crystal & space group & system & method & result \\
\hline
rhombohedral bismuth monotelluride & R-3m & (0001) in-plane biaxial strain of +0.75% & PBEsol & density of states N(E) averaged over approximately E_F ± 0.2 eV 0.622 states/eV per atom; average in-plane stress (tensile positive) 0.407 GPa \\
Sn2GeSi2 & R3m & +1% biaxial strain in the (0001) plane & PBEsol & density of states N(E) averaged over approximately E_F ± 0.2 eV 0.041 states/eV per atom; strain energy per atom 2.123 meV/atom; average in-plane stress (tensile positive) 1.356 GPa \\
monoclinic Fe2GaAs & P21 & - & PBE & density of states N(E) averaged over approximately E_F ± 0.2 eV 0.992 states/eV per atom \\
cubic LiIrAl2 & Fm-3m & - & PBE+SOC & density of states N(E) averaged over approximately E_F ± 0.2 eV 0.393 states/eV per atom; ⟨v_F⟩ 7.259 10⁵ m/s \\